| Formula | Space group | System | Theory | Remark | Formation energy with Fermi level in mid gap [eV] |
|---|---|---|---|---|---|
| Ga7AlP8 | F-43m | Al on Ga's site, site 24g at 0.0 0.25 0.25, in the growth that favours it most | r²SCAN with HSE06 band edges | - | 0.00 |
| Cd3 Te4 Zn1 | P-43m | native Te interstitial (Te_i), growth conditions giving the lowest defect formation energy | r²SCAN+rVV10 with HSE06 band edges | - | 1.85 |
| Li8 N2 Te1 | I41md | antisite Te on the N sublattice (Te_N), growth conditions giving the lowest defect formation energy | r²SCAN with HSE06 band edges | further charges may be stable | 2.26 |
| In1 Li1 Mo3 O8 | P3m1 | O vacancy (V_O), Wyckoff position 3d (0.16, 0.84, 0.78), growth conditions most favorable for the defect | r²SCAN with HSE06 band edges | - | 2.06 |
| La10 Se19 | P42/n | substitutional N on the Se site (N_Se), 8g (0.07, 0.61, 0.75), in the defect's most favourable growth limit | r²SCAN+rVV10 with HSE06 band edges | further charges may be stable | 2.96 |
| Mg2Ga2SeS4 | P-3m1 | Ga vacancy, in the growth that favours it most | r²SCAN+rVV10 with HSE06 band edges | further charges may be stable | 1.35 |
| delta-tungsten trioxide | - | substitutional N on the O site (N_O), 2i site at (0.22, 0.03, 1.01), under the growth conditions most favorable for the defect | r²SCAN with HSE06 band edges | - | 3.31 |
| Cd2 Mg1 S3 | Imm2 | antisite Cd on the Mg sublattice (Cd_Mg), growth conditions giving the lowest defect formation energy | r²SCAN with HSE06 band edges | - | 0.00 |